Computed values

Compound  Symmetry  Case  Theory  Remark  Result  experimental value
O-adsorbed Ag(100) (θ = 18.1 O/nm², initially adsorbate-free surface)  -  surface unit cell of 1.33 nm²  r2SCAN+rVV10  a rebuilt layer, which a real surface needn't reach; the slab may be too thin  mean Bader charge of lifted surface Ag bonded to 2 O from the added atoms, before modification -0.02 e; post-modification mean Bader charge, lifted surface Ag bonded to 2 added O 0.53 e; mean Ag–Ag back-bond length before modification (intact bonds, lifted surface Ag bonded to 2 added O) 2.874 angstrom; Ag–Ag distance following modification, averaged over the intact back bonds of a lifted surface Ag carrying 2 added O 3.069 angstrom  -
cobalt metal (Co)  P6₃/mmc  (10-11)-oriented surface, slab t = 16.9 Å, (1×1) relaxed, layer spacing at cut d = 1.56 Å  GGA-PBEsol  -  electron work function 4.98 eV  Co (phase not stated): work function = 5 eV (clean surface in vacuum)
amorphous In-Ga-Zn-O (In:Ga:Zn = 2:1:3)  -  O atom (bonded to 2 In and 1 Zn; 3.11 Å from the defect) at an O vacancy (charge 0; the missing O was bonded to 3 In; nearest metals In at 1.9 Å, In at 2.0 Å, In at 2.6 Å, Ga at 2.7 Å and Ga at 3.2 Å)  LAK on r2SCAN geometries  such values missed their lab check; a learned potential made the glass  ¹⁷O QCC (C_Q) 4.79 MHz  -
Al vacancy near the Si₃N₄/polar-Al₀.₂₅Ga₀.₇₅N interfaces  -  3.9 Å deep in Al₀.₂₅Ga₀.₇₅N from interface 2, the N-polar (000-1) face of Al₀.₂₅Ga₀.₇₅N in contact with Si₃N₄, 4-fold N coordinated  HSE  one site in one model; a metastable level; the defect moves or rebonds away from this site; this method missed its lab check; includes rebonding  ε_vert(+2→+1) − E_VBM(Al₀.₂₅Ga₀.₇₅N) 2.67 eV; E_rel (q: +2 → +1, after the vertical transition) 1.72 eV; mass-weighted atomic displacement on charge capture or emission, ΔQ (+2/+1) 10.9 amu^½ Å  -